{"formula": "manganese nickel silicide (MnNi5Si)", "sg": "#123", "xc": "r2SCAN", "bare Drude plasma energy [eV]": 4.71, "minimum unscreened ħω_p over polarizations [eV]": 4.59, "ħω of the lowest plasmon [eV]": 12.65, "−Re(ε)/Im(ε) at a wavelength of 633 nm": 0.01, "solar absorptance of an opaque sample [%]": 39, "light transmittance τv of a 10 nm layer [%]": 18}
{"formula": "Y3Ru2Ga4", "sg": "C2/m", "xc": "r2SCAN", "bare Drude plasma energy [eV]": 2.55, "minimum unscreened ħω_p over polarizations [eV]": 2.08, "ħω of the lowest plasmon [eV]": 14.56, "−Re(ε)/Im(ε) at a wavelength of 633 nm": 0.03, "solar absorptance of an opaque sample [%]": 44, "light transmittance τv of a 10 nm layer [%]": 28}
{"formula": "intermetallic ScCoCu", "sg": "#74", "xc": "r2SCAN", "bare Drude plasma energy [eV]": 3.53, "minimum unscreened ħω_p over polarizations [eV]": 3.39, "ħω of the lowest plasmon [eV]": 12.65, "−Re(ε)/Im(ε) at a wavelength of 633 nm": 0.12, "solar absorptance of an opaque sample [%]": 39, "light transmittance τv of a 10 nm layer [%]": 21}
{"formula": "intermetallic NiPt2Zn", "sg": "#65", "xc": "r2SCAN", "bare Drude plasma energy [eV]": 6.11, "minimum unscreened ħω_p over polarizations [eV]": 5.58, "−Re(ε)/Im(ε) at a wavelength of 633 nm": 0.31, "solar absorptance of an opaque sample [%]": 33, "light transmittance τv of a 10 nm layer [%]": 21, "width of the energy range where the principal components of Re ε differ in sign [eV]": 0.00}
{"formula": "Zr2Ni6Cu", "sg": "C2/m", "xc": "r2SCAN", "bare Drude plasma energy [eV]": 3.16, "minimum unscreened ħω_p over polarizations [eV]": 2.89, "ħω of the lowest plasmon [eV]": 14.24, "−Re(ε)/Im(ε) at a wavelength of 633 nm": 0.33, "solar absorptance of an opaque sample [%]": 36, "light transmittance τv of a 10 nm layer [%]": 22}
{"formula": "Ca3ZnGa", "sg": "Cmcm", "xc": "r2SCAN", "bare Drude plasma energy [eV]": 3.73, "minimum unscreened ħω_p over polarizations [eV]": 3.58, "ħω of the lowest plasmon [eV]": 10.93, "−Re(ε)/Im(ε) at a wavelength of 633 nm": 1.1, "solar absorptance of an opaque sample [%]": 33, "light transmittance τv of a 10 nm layer [%]": 45}
{"formula": "titanium tantalum boride (TiTaB)", "sg": "#63", "xc": "r2SCAN", "bare Drude plasma energy [eV]": 4.30, "minimum unscreened ħω_p over polarizations [eV]": 3.09, "ħω of the lowest plasmon [eV]": 20.96, "solar absorptance of an opaque sample [%]": 48, "light transmittance τv of a 10 nm layer [%]": 26, "width of the energy range where the principal components of Re ε differ in sign [eV]": 0.00}
{"formula": "La2MgRh3Ga4", "sg": "P-4m2", "xc": "r2SCAN", "bare Drude plasma energy [eV]": 3.91, "minimum unscreened ħω_p over polarizations [eV]": 2.34, "ħω of the lowest plasmon [eV]": 13.57, "−Re(ε)/Im(ε) at a wavelength of 633 nm": 0.31, "solar absorptance of an opaque sample [%]": 36, "light transmittance τv of a 10 nm layer [%]": 27}